Computed values

- SrO-terminated, hydroxylated and reconstructed tetragonal SrTiO3(001) surface with two-Sr-bridging OH and lattice OH, after exchanging 1.7 OH per nm² for F, 1.21 nm² supercell: r²SCAN+rVV10 mean net atomic charge (Bader) before modification, surface Sr that gains 1 added F neighbours 1.63 e, ⟨q_Bader⟩ after modification, surface Sr coordinated by 1 added F 1.64 e, dbb(Sr–O), mean over intact back bonds, before modification, surface Sr bonded to 1 added F 2.613 Å, avg. Sr-O back bond length, modified surface, intact bonds, surface Sr with 1 added F 2.614 Å
- initially clean hexagonal La2O3(0001) slab in which 5.8 O nm⁻² have each been replaced by 2 F, 1.20 nm² supercell: r²SCAN+rVV10 (remark: a rebuilt layer, which a real surface needn't reach; the slab may be too thin) mean net atomic charge (Bader) before modification, surface La that gains 3 added F neighbours 2.09 e, ⟨q_Bader⟩ after modification, surface La coordinated by 3 added F 2.17 e, dbb(La–O), mean over intact back bonds, before modification, surface La bonded to 3 added F 2.594 Å, avg. La-O back bond length, modified surface, intact bonds, surface La with 3 added F 2.390 Å
- GaN(10-10), with one F on each top Ga and one H on each top N, after adsorbing 8.1 HF per nm², 0.99 nm² cell: r²SCAN+rVV10 (remark: a rebuilt layer, which a real surface needn't reach) mean net atomic charge (Bader) before modification, surface Ga that gains 1 added F neighbours 1.80 e, ⟨q_Bader⟩ after modification, surface Ga coordinated by 1 added F 1.88 e, dbb(Ga–N), mean over intact back bonds, before modification, surface Ga bonded to 1 added F 1.939 Å, avg. Ga-N back bond length, modified surface, intact bonds, surface Ga with 1 added F 1.973 Å
- (111) surface of CoSi2, terminated by a Si-Co-Si trilayer and initially bare, after adsorbing 8.2 I per square nanometre, 1.10 nm² supercell: r²SCAN+rVV10 mean net atomic charge (Bader) before modification, surface Si that gains 1 added I neighbours 0.41 e, ⟨q_Bader⟩ after modification, surface Si coordinated by 1 added I 0.77 e, dbb(Si–Co), mean over intact back bonds, before modification, surface Si bonded to 1 added I 2.264 Å, avg. Si-Co back bond length, modified surface, intact bonds, surface Si with 1 added I 2.209 Å
- fluorinated MgO(111) surface, 13.1 bridge-bonded F per nm², carrying 4.4 adsorbed HF per nm², 0.92 nm² supercell: r²SCAN+rVV10 (remark: a rebuilt layer, which a real surface needn't reach) average Bader charge before modification on lifted surface O bonded to 1 added H -1.73 e, post-modification mean Bader charge, lifted surface O bonded to 1 added H -1.44 e, mean bond length before surface treatment for the retained back bonds to magnesium of a lifted surface oxygen atom binding 1 added H 2.101 Å, O–Mg bond length following modification, averaged over the intact back bonds of raised surface O bonded to 1 added H 1.928 Å
- Si0.5Ge0.5(100)-(2×1), each dimer atom carrying one H, after 2.4 HCl per nm² have adsorbed, 1.23 nm² supercell: r²SCAN+rVV10 (remark: a rebuilt layer, which a real surface needn't reach; one random arrangement of the alloy) average Bader charge before modification on lifted surface Si bonded to 3 added Cl 0.76 e, post-modification mean Bader charge, lifted surface Si bonded to 3 added Cl 2.22 e
- rearranged form of bare monoclinic ZrO2(001), after replacing 2.8 O per nm² by S, 1.07 nm² supercell: r²SCAN+rVV10 mean net atomic charge (Bader) before modification, surface Zr that gains 1 added S neighbours 2.61 e, ⟨q_Bader⟩ after modification, surface Zr coordinated by 1 added S 2.53 e, dbb(Zr–O), mean over intact back bonds, before modification, surface Zr bonded to 1 added S 2.116 Å, avg. Zr-O back bond length, modified surface, intact bonds, surface Zr with 1 added S 2.146 Å
- HF-covered rutile GeO2(110) (2.8 HF/nm², initially bare), 1.07 nm² supercell: r²SCAN+rVV10 (remark: sensitive to the slab's thickness) mean net atomic charge (Bader) before modification, surface Ge that gains 1 added F neighbours 2.52 e, ⟨q_Bader⟩ after modification, surface Ge coordinated by 1 added F 2.61 e, dbb(Ge–O), mean over intact back bonds, before modification, surface Ge bonded to 1 added F 1.852 Å, avg. Ge-O back bond length, modified surface, intact bonds, surface Ge with 1 added F 1.917 Å